First-principles data

initially clean Ir(100) after adsorption of 3.4 Br atoms per nm², 1.18 nm² cell
functional: r2SCAN+rVV10
remark: from a provisional projection
pre-modification mean ICOHP of the Ir-Ir back bonds that survive, at surface Ir that becomes bonded to 1 added Br: -1.62 eV
final-state average ICOHP of the unbroken back bonds to Ir of surface Ir atoms having 1 added Br neighbors: -1.52 eV